First-principles data

| formula | symmetry | method | result |
|---|---|---|---|
| KScTe₂ | #166 | HSE06 | theoretical direct gap Eg^dir 2.24 eV; density 4.33 g/cm^3 |
| Ti₆ZnGe | #200 | r2SCAN | formation energy per atom -0.3 eV atom⁻¹ |